Calculated properties

compound & symmetry & system & functional & mean isomer shift δ with respect to EuF$_{3}$ [mm/s] \\
\hline
orthorhombic Li$_{4}$Eu$_{3}$Bi$_{4}$ & Immm & 151Eu Mössbauer spectrum & r²SCAN+rVV10 & -10.5 \\